First-principles data

compound; case; theory; remark; core-level Zn 2p3/2 binding energy (from the vacuum level of the adsorbate-free surface, calibrated to one measured line) [eV]
adsorbate-free wurtzite-type ZnO(101̄0); "surface Zn atom (bonded to 3 O, and to O of the adsorbate; level with the adsorbate-free surface's top heavy atom) beside intact adsorbed MeOH, coverage 0.75 per nm²"; r2SCAN ΔSCF on r2SCAN+rVV10 geometries; its calibration, in a metal, may not carry over; 1026.29